Simulation summary

Crystal  Space group  System  Functional  Density of states within about 0.4 eV of the Fermi level [states/eV per atom]
Si3C  P-4m2, no. 115  phosphorus dopant on a silicon site (next to 4 Si), under +1.2% of biaxial strain in the (001) plane, 8.33% P  GGA-PBEsol  0.150
Li4RhH4  I4/m  -  AM05  0.141
WTi3Si3Ge  Pm, no. 6  aluminum dopant on a silicon site (next to 4 Ge, 2 Si, 4 Ti and 2 W), 8.33% Al  r²SCAN  0.525
ordered Si0.5Ge0.125Sn0.375  R3m, no. 160  -  DFT-LDA  0.060